Calculated properties

formula & symmetry & case & theory & result \\
\hline
Mo3Ta4 & C2/m, #12 & +0.5% (001) biaxial strain & r²SCAN & longest distance from Mo to its first shell of neighbours 2.851 Å; strain normal to the (001) plane -0.438 % \\
Ta2MoGe2Si4 & C2 & at 12 GPa & r²SCAN & longest distance from Mo to its first shell of neighbours 2.793 Å; change in volume -5.488 % \\
MoNbSe6W & Cm, #8 & -1% (010) biaxial strain & r2SCAN+D3(BJ) & longest distance from Mo to its first shell of neighbours 2.536 Å; strain normal to the (010) plane 0.329 % \\
TiMo2S6 & Cm & +1% biaxial strain in the (100) plane & r2SCAN+D3(BJ) & longest distance from Mo to its first shell of neighbours 2.435 Å; strain normal to the (100) plane -0.886 % \\
GaMoPt & Cmmm, #65 & +1% [100] uniaxial strain & r²SCAN & longest distance from Mo to its first shell of neighbours 2.925 Å; mean transverse strain -0.458 % \\
MoS8Sn2Zr & C2/m, #12 & -1.2% [100] uniaxial strain & r²SCAN & longest distance from Mo to its first shell of neighbours 2.433 Å; mean transverse strain 0.308 % \\
MoO4Zn2 & C2/c, #15 & - & r²SCAN & longest distance from Mo to its first shell of neighbours 1.883 Å \\
Mo2Nb2TaW6 & Cm, #8 & -1% (100) biaxial strain & r²SCAN & longest distance from Mo to its first shell of neighbours 2.798 Å; strain normal to the (100) plane 0.842 % \\